First-principles data

Hf5Co4Ni (P4/mmm) / LDA / electronic density of states near the Fermi level (within about 0.4 eV) 0.995 states/eV per atom
Sn<sub>3</sub>SeTe<sub>2</sub> (No. 164), (10-10) surface plane, 7.6 Å slab / PBEsol / ionization potential (IP) 4.9 eV
MgZnO<sub>2</sub> (No. 156) / PBEsol / length of lattice vector a 3.265 Å / c-axis length 15.42 Å
Zr<sub>2</sub>PtNiSn<sub>2</sub> (No. 160) / MACE-MPA-0 (machine-learned potential) / lowest zone-centre optic mode frequency (negative when imaginary) 86.44 cm^-1
Na<sub>2</sub>Zn<sub>2</sub>O<sub>3</sub> (No. 96), point defect N<sub>O</sub> (4-fold site), substituted fraction x = 1/12 / HSE06@PBE (remark: doubtful: differences from other cells or methods may come from unequal k-meshes, smearings or other settings) / max. atomic spin moment m<sub>s</sub> 0.267 μB
GaAlP2 (R3m) / RPBE / formation energy from the elements -0.5 eV per atom
PdAu (No. 166), (11-20) surface plane, 5.6 Å slab / LDA / work function 5.5 eV
CdMnTe<sub>2</sub> (No. 164), (11-20) surface plane, 4.1 Å slab / PET-OMat-S (machine-learned potential) / E<sub>surf</sub> 0.0 J m-2
SrSnS<sub>3</sub> (No. 62) / r2SCAN / formation energy from the elements -1.3 eV per atom
alpha-quartz germanium oxide, (0001) surface plane, 5.7 Å slab / PBEsol / ionization potential (IP) 8.2 eV
In<sub>2</sub>Te<sub>5</sub> (diindium pentatelluride) (No. 87) / PBEsol / Debye temperature (elastic) 160.3 K
monoclinic HfO2 (P21/c), (010) surface, 10.3 Å film / PBEsol / E<sub>surf</sub> 2.7 J m-2
VS<sub>2</sub> (vanadium(IV) sulfide) (No. 194), nanosheet, 2-layer-thick film / LDA / total magnetic moment per atom 0.0 Bohr magnetons per atom
WSTe (No. 160) / SevenNet-0+D3(BJ) (machine-learned potential) / mean atomic volume 21 A^3/atom
MgSnSSe (No. 160), (11-20) surface plane, 5.9 Å slab / LDA / E<sub>surf</sub> 0.5 J m-2
TiGe<sub>2</sub>O<sub>6</sub> (No. 5), (0 0 1) surface plane, 5.9 Å slab / revTPSS / CBM depth below vacuum 4.8 eV